Simulation summary

PBEsol gives Ruddlesden-Popper-type Ba₅Sn₄O₁₃ (relaxed to zero stress) (remark: not checked against measurements) an E − E(4 perovskite BaSnO₃ + 1 rock-salt BaO) of -509.9 meV per formula unit.